Within MACE-MPA-0 (machine-learned potential), the (100) rutile iridium(IV) oxide surface (film 9.0 angstroms in thickness) is found to have a surface energy of 1.73 J/m².
the (11-20) hexagonal LaAuSn surface (P63mc) (film 7.1 angstroms in thickness) was studied in DFT-HSE06 (remark: doubtful: it includes the strain energy of another functional's geometry), where its surface energy equals 1.13 J/m².